Simulation summary

1. low-density amorphous InGaZnO4 (4.75 g/cm³), Ga atom (bonded to 4 O at 1.81 to 1.90 Å), defect-free, quenched sample 4: r2SCAN with semicore states (remark: such values missed their lab check; a learned potential made the glass) ⁷¹Ga NMR quadrupolar coupling parameter C_Q 17.0 MHz
2. amorphous Ga2O3, Ga atom (bonded to 4 O; 3.86 Å from the defect) at interstitial H (charge -1; as H on metal; nearest metals Ga at 1.5 Å, Ga at 2.3 Å, Ga at 3.0 Å, Ga at 3.4 Å and Ga at 3.5 Å): LAK on r2SCAN geometries (remark: such values missed their lab check; a learned potential made the glass; usually not the lowest form at this charge; includes a lasting rearrangement of the glass) ⁷¹Ga NMR quadrupolar coupling parameter C_Q -12.9 MHz